{"formula": "CaAl2S4", "sg": "P-42m", "xc": "PBEsol+D3(BJ)", "lowest q = 0 optical phonon frequency ν_opt (minus sign if imaginary) [cm⁻¹]": 83.60}
{"formula": "wurtzite silicon carbide", "case": "+1.2% uniaxial strain along [1-100]", "xc": "DFT (r2SCAN)", "avg. transverse strain ε_T [%]": -0.148}
{"formula": "RbH2I", "sg": "Pmmn", "xc": "SCAN+rVV10", "electron effective mass [mₑ]": 1.03}
{"formula": "Al4AsSb3", "sg": "No. 25", "xc": "DFT-PBEsol", "lowest q = 0 optical phonon frequency ν_opt (minus sign if imaginary) [cm⁻¹]": 58.21}
{"formula": "zinc hexafluorotitanate", "sg": "No. 225", "case": "+3% biaxial strain in the (001) plane", "xc": "DFT (r2SCAN)", "remark": "without LO-TO splitting", "highest phonon wavenumber at q = 0 (without LO–TO splitting) [cm⁻¹]": 651}
{"formula": "bcc molybdenum", "xc": "DFT (r2SCAN)", "remark": "doubtful: two programs disagree under PBEsol", "total EPC strength λ": 0.419, "lab value": "electron–phonon coupling constant 0.41 (bcc)"}
{"formula": "Ir2Ru", "sg": "Immm", "xc": "r²SCAN+SOC", "volume per atom [A^3/atom]": 14.0}
{"formula": "PtZn3", "sg": "No. 123", "xc": "WC", "calculated energy band gap [eV]": 0.00}